First-principles data

RPBE-D3//r2SCAN+rVV10 gives N2H4/α-cristobalite SiO2(101) with 4.9 Si–CH3 nm⁻² (0.61 intact molecules per nm²) (remark: not checked against measurements) an E_slab+ads − E_slab − E_ads,free of -0.39 eV.